{"compound": "4H-silicon carbide", "system": "complex formed by a C self-interstitial and O in an interstitial position (C_i–O_i), μ_tot(q = -1) = 1 μB, μ_tot(q = -2) = 0 μB", "method": "HSE", "remark": "such values missed their lab check", "emission FWHM at 0 K for hole capture in charge state -2 [eV]": 0.35}
{"compound": "ferroelectric orthorhombic hafnia", "system": "Hf-site Mg (MgHf), total magnetic moment 1 μB for q = +1 and 0 μB for q = 0, metastable configuration at q = 0", "method": "HISS", "remark": "the same atoms are lower as another defect; such values missed their lab check", "FWHM at 0 K of the luminescence from electron capture by a centre of charge +1 [eV]": 0.59}
{"compound": "HZO", "space_group": "Pc", "system": "O-site N (NO), O site, CN = 2 Hf + 1 Zr, ⟨d⟩ = 2.11 Å, M = 1 μB (q = +2) and 0 μB (q = +1), metastable geometry for q = +1", "method": "r²SCAN", "remark": "such values missed their lab check", "FWHM at 0 K of the luminescence from electron capture by a centre of charge +2 [eV]": 0.53}
{"compound": "zinc-blende SiGe", "system": "complex formed by a Ge vacancy and a Ge vacancy (VGe–VGe), chemically ordered alloy, total spin moment of 1 μ_B in the -1 charge state and 0 μ_B in the -2 charge state", "method": "r²SCAN", "remark": "the same atoms are lower as another defect; such values missed their lab check", "emission FWHM at 0 K for hole capture in charge state -2 [eV]": 0.06}
{"compound": "wurtzite aluminum nitride", "space_group": "P6_3mc", "system": "complex formed by N-site C and an Al vacancy (CN–VAl), μ_tot(q = +3) = 1 μB, μ_tot(q = +2) = 0 μB", "method": "HISS", "remark": "it has rearranged away from the named sites; the same atoms are lower as another defect; an unsure charge correction; such values missed their lab check", "FWHM at 0 K of the luminescence from electron capture by a centre of charge +3 [eV]": 0.62}
{"compound": "cubic yttria", "system": "Y-site Zn (ZnY), 6-fold O-coordinated Y site, mean distance 2.28 Å, total magnetic moment 0 μB for q = -1 and 1 μB for q = -2", "method": "DD-r²SCAN", "remark": "it has rearranged away from the named sites; one charge is never the lowest (negative U); one vibration describes it poorly; the host also self-traps holes; such values missed their lab check", "emission FWHM at 0 K for hole capture in charge state -2 [eV]": 0.50}
{"compound": "β-Ga2O3", "space_group": "C2/m", "system": "Hf on Ga's site next to a vacancy of O, on the Ga site with 6 O neighbours at a mean 2.00 Å and the O site with 3 Ga neighbours at a mean 1.87 Å, net spin 1 μB at charge +2 and 0 μB at charge +1, in a metastable form at charge +2", "method": "DD-r²SCAN", "remark": "one charge is never the lowest (negative U); the pair isn't bound at some charges; such values missed their lab check", "FWHM at 0 K of the luminescence from electron capture by a centre of charge +2 [eV]": 0.54}
{"compound": "monoclinic zirconium dioxide", "space_group": "P2_1/c", "system": "O-site Se (SeO), 3-fold Zr-coordinated O site, mean distance 2.09 Å, total magnetic moment 1 μB for q = +3 and 0 μB for q = +2", "method": "r²SCAN", "remark": "it has rearranged away from the named sites; one charge is never the lowest (negative U); such values missed their lab check", "FWHM at 0 K of the luminescence from electron capture by a centre of charge +3 [eV]": 0.51}